Calculated properties

Gd6IrO12 (space group #148); r²SCAN; ∂Eg/∂p -14.7 meV/GPa; theoretical ∂Eg/∂(ln V) 2.17 eV; normalized volume derivative of the magnetic moment, (V/M)(dM/dV) 0.03; bulk modulus 148 GPa
C8H8Cl2N4Zn (space group #68); r2SCAN+rVV10; formation enthalpy -0.17 eV/atom
AgCrTe4 (space group #10); r2SCAN+rVV10; modulus of rigidity (G) 21.7 GPa; Young's modulus 54.1 GPa; Poisson's ratio 0.25; crystallographic density Dx 6.72 g/cm^3; bulk modulus 34.6 GPa; A^U 0.82
Y2AgZn5 (space group #63); r²SCAN; electronic density of states at the Fermi level N(EF) 0.49 per eV per atom
SrCdAsH (space group #186); r²SCAN; mean atomic volume 22.2 Å³/atom
Rb2PtI5 (space group #65); r2SCAN+rVV10; ħω_p 2.25 eV; Fermi-surface rms average of vF 10.4 ×10⁵ m/s; ρ0 × λ 110 ×10⁻¹⁶ Ω m²; ωp,min 0.31 eV; maximum plasma frequency 3.87 eV; electrical resistivity times electron mean free path (ρ·λ) for transport along the best axis 38.3 ×10⁻¹⁶ Ω m²
Au2AgIn (space group #59); r²SCAN; EFG Vzz (Ag) -1.27 ×10²¹ V/m²; EFG asymmetry parameter η at the Ag site 0.50; EFG Vzz (In) -1.44 ×10²¹ V/m²; EFG asymmetry parameter η at the In site 0.42; magnitude of the In quadrupole coupling constant 26.8 MHz; highest-frequency In NQR line 4.41 MHz
LuCuO2 (space group #166); r2SCAN with spin–orbit coupling; spin-splitting energy ΔE (VB) 0.00 meV; spin-splitting parameter α of the valence band 0.00 eV Å; conduction band spin-splitting energy 0.00 meV; SOC-induced spin-splitting parameter α (conduction band) 0.00 eV Å
SrLaPt8B2 (space group P6/mmm); r²SCAN; modulus of rigidity (G) 67.7 GPa; Young's modulus 181 GPa; Poisson's ratio 0.34; crystallographic density Dx 15 g/cm^3; bulk modulus 185 GPa; A^U 0.24
CoF3 (space group #15); r2SCAN+U; electron density-of-states effective mass 14 m_e; conduction band effective density of states Nc at 300 K 1.4e+21 cm^-3; energy of the next same-spin conduction band above the lowest conduction band 0.00 eV; hole effective mass mp* 7.3 m_e; mh* (DOS) 13 m_e; effective density of states at the valence band edge at 300 K 1.2e+21 cm^-3
C10H15NO (space group P21); r2SCAN with spin–orbit coupling; spin-splitting energy ΔE (VB) 0.00 meV; conduction band spin-splitting energy 0.00 meV
VCrMnGa (space group #216); r²SCAN; average net Bader charge per V atom 0.60 e; average net Bader charge per Cr atom 0.17 e; average net Bader charge per Mn atom -0.24 e; average net Bader charge per Ga atom -0.53 e
ordered NaSn0.5Si0.5S2 (space group #31); r2SCAN with spin–orbit coupling; spin-splitting energy ΔE (VB) 0.00 meV; conduction band spin-splitting energy 0.00 meV
Ba2TmCu3O6 (space group #123); r2SCAN+U; minimum copper–oxygen bond distance d_min 1.81 Å; minimum thulium–oxygen bond distance d_min 2.37 Å; minimum barium–oxygen bond distance d_min 2.76 Å
Pd7GaGe2 (space group #139); r²SCAN; mean atomic volume 15.7 Å³/atom
BaCuAs (space group #109); r2SCAN+rVV10; energy above the ground-state hull 42 meV/atom; cohesive energy (E_coh) 4.01 eV/atom; crystallographic density Dx 6.24 g/cm^3
MnCu2Zn (space group Fm-3m); r²SCAN; mean atomic volume 12.8 Å³/atom
Ba2PdCuAl4 (space group Amm2); r²SCAN; optical absorption per unit volume of a small spherical particle in water between 400 and 700 nm 21 μm²/μm³; optical absorption per unit volume of a small spherical particle in water between 700 and 1350 nm 8.1 μm²/μm³
RbSn2MoF8 (space group #2); r2SCAN+U; 4d orbital population per Mo atom (occupied states) 3.8; occupied Mo 4d band center relative to the valence band maximum -2.57 eV; 2p orbital population per F atom (occupied states) 5.6; occupied F 2p band center relative to the valence band maximum -4.38 eV
Sr2Pd2As (space group C2/m); r2SCAN+rVV10; Sr 4d PDOS at EF (states/eV/Sr atom) 0.34; Pd 4d PDOS at EF (states/eV/Pd atom) 0.24; As 4s PDOS at EF (states/eV/As atom) 0.030; As 4p PDOS at EF (states/eV/As atom) 0.47
Rb2Ag2SnCl6 (space group C2/m); r2SCAN+rVV10; hole effective mass mh* at 8° from the (001) normal 0.56 m_e; m* of holes at 8° from the a-axis 1.1 m_e; m*h,b 3.8 m_e
NaAgPbF6 (space group #102); r²SCAN; energy above the ground-state hull 20 meV/atom; cohesive energy (E_coh) 3.48 eV/atom; crystallographic density Dx 5.22 g/cm^3; ΔEf with SOC -2.111 eV/atom
C20H12N4S2Se2 (space group #14); r2SCAN+rVV10; 2p orbital population per C atom (occupied states) 2.7; occupied C 2p band center relative to the valence band maximum -5.50 eV; 1s orbital population per H atom (occupied states) 0.6; occupied H 1s band center relative to the valence band maximum -6.07 eV; 2p orbital population per N atom (occupied states) 3.5; occupied N 2p band center relative to the valence band maximum -4.28 eV
KTbMgBr6 (space group #163); r2SCAN+rVV10; m* of holes parallel to the (001) plane 8.8 m_e; effective hole mass along the crystallographic c axis 2.2 m_e